Computed values

## Ba2BiBr in R-3m, -1% equibiaxial strain in (0001)
PBEsol results
volume: 41.3 Å^3/atom

## Li4HgP2 in R-3m
MACE-MPA-0 (machine-learned potential) results
volume: 19.2 Å^3/atom

## In2Al5As6Sb in R3m
vdW-DF3-opt1 results
ΔHf: -0.34 eV per atom

## Fe4Co3Ni in I4/mmm
MACE-MPA-0 (machine-learned potential) results
volume: 11.7 Å^3/atom